With r2SCAN+rVV10, we obtain for ScCoPdIn(100) surface [P4/nmm, tetragonal] a surface energy γ of 1.76 J/m2.
Calculations on Nb3CrMn2AlSi2(011) surface [Amm2, orthorhombic] with r2SCAN meta-GGA yield a surface energy γ of 2.27 J/m2.
Calculations on RbPO3(011) surface [Cmcm, orthorhombic] with r2SCAN meta-GGA (remark: perhaps lowered by a distortion) yield a surface energy γ of 0.06 J/m2.
Calculations on La4BiO4I(311) surface [Cmmm, orthorhombic] with r2SCAN meta-GGA yield a surface energy γ of 0.64 J/m2.
Calculations on Cs5CI4(101) surface [P-1, triclinic] with r2SCAN meta-GGA yield a surface energy γ of 0.12 J/m2.
Calculations on the (110) surface of Mg2(CH2O2N)(BO3) [Ama2] with r2SCAN meta-GGA yield a surface energy γ of 0.61 J/m2.
Calculations on Co6PdPt(211) surface [Fm-3m, cubic] with DFT (PBEsol) yield a surface energy γ of 2.56 J/m2.
Calculations on Ti3Mo13(010) surface [Amm2, orthorhombic] with r2SCAN meta-GGA yield a surface energy γ of 2.88 J/m2.